According to r2SCAN, the (11-22) face of AlN in P6<sub>3</sub>mc (wurtzite structure, 18.4 Å slab, relaxed in the 1×1 cell, a corrugated cut whose sides interlock by 0.31 Å, with Al outermost on one side and N on the other, on the side cut with N outermost, for the outermost N atom) (remark: may depend on the slab's thickness) has an atomic displacement along the outward surface normal from the bulk-truncated position of -0.33 Å, a magnitude of the lateral shift from the unrelaxed bulk position of 0.90 Å, a Bader effective charge Q of -1.88 e, a shortest N-Al interatomic distance of 1.811 Å and a site-resolved magnetic moment of 0.44 Bohr magnetons.
At the HISS + transition-state theory with r2SCAN prefactors level, O-site vacancy in 1:1 In:Ga amorphous oxide (cation atomic ratio) (180-atom sample no. 1) (remark: a learned potential made the glass; not checked against measurements) shows a log₁₀(D / cm² s⁻¹) in charge state +2 at 100 °C of -24.7 and a log₁₀(D / cm² s⁻¹) in charge state +2 at 200 °C of -20.1.
According to r2SCAN on r2SCAN+rVV10 geometries, a Ta atom (bonded to 5 F, and to 2 O of the surface) of intact adsorbed TaF5 on (-111)-oriented monoclinic HfO<sub>2</sub> after surface hydroxylation (2.3 × 10¹⁴ terminal and 2.3 × 10¹⁴ bridging OH groups/cm²) (coverage 0.76 per nm²) (remark: partly dissociated, with a bond stretched by over 18%; a bond of the surface opens) has a ground-state Bader charge of Ta of 3.09 e, a net Bader charge of the core-ionized tantalum atom, core-hole charge included of 3.01 e and a gain in QTAIM electron population of the adsorbate due to the core hole (exaggerates the charge transfer) of 0.55.
At the PBE0-D3(BJ)/SMD//B3LYP-D4 level, the aqueous-phase H<sub>2</sub>O<sub>2</sub> oxidation of the Si(OH)<sub>3</sub>-SiH(SiH<sub>3</sub>)<sub>2</sub> cluster model of Si at its Si-Si bond (3 further explicit waters, etchant at 1 mol/L, multistep oxidation) (remark: this method missed its lab check; in ωB97M-V/SMD it lies below a neighboring minimum, so is no barrier from that side) shows a first transition-state free energy with respect to infinitely separated reactants (silicon–oxygen bond formation and hydrogen transfer, 25 °C) of 71.5 kJ/mol.
According to r2SCAN, an O atom (bonded to 2 In and 1 Zn; to 2 In, 1 Ga and 1 Zn without the defect; 2.52 Å from the defect) at interstitial H (charge +1; as a hydroxyl; nearest metals In at 2.8 Å, Zn at 2.8 Å, In at 2.9 Å, Ga at 3.4 Å and In at 3.7 Å) in amorphous multicomponent oxide with In, Ga and Zn cations in a mole ratio of 10:1:1 (remark: not checked against measurements; a learned potential made the glass; includes a lasting rearrangement of the glass; without the cell's charged background, about 0.2 eV higher per unit of positive charge; with the core hole its sign may differ) has an initial-state chemical shift of the O 1s binding energy from its mean in the defect-free film of -0.26 eV and an O 1s binding energy shift in the initial-state approximation, relative to the same atom without the defect of -0.71 eV.
At the RPBE on r2SCAN geometries level, a substitutional Os impurity at the Si site in WSi<sub>2</sub> in I4/mmm (rich limits set by the pure elements or spontaneous vacancies, ignoring other compounds) (remark: not checked against measurements; may not be converged with the cell's size) shows a solution energy of Os under W-rich conditions, relative to bulk Os of 2.98 eV and a solution energy of Os under Si-rich conditions, relative to bulk Os of 3.43 eV.
At the r2SCAN level, substitutional C adjacent to the Na interstitial in diamond cubic Si (net spin 1 μB at charge 0 and 0 μB at charge -1) (remark: one charge is never the lowest (negative U); the pair isn't bound at some charges; this method missed its lab check) shows a trap level E<sub>t</sub> − E<sub>v</sub> (−1/0) of 0.52 eV and a trap depth E<sub>c</sub> − E<sub>t</sub> (−1/0) of 0.25 eV.
At the PBEsol at r2SCAN's lattice level, a substitutional N impurity at the O site adjacent to a substitutional Zn impurity at the Cu site in cuprite (Cu<sub>2</sub>O) (charge 0, C3v symmetry) shows an interatomic distance d_N–Cu from the defect N, averaged over 3 adjacent Cu atoms of 1.813 Å.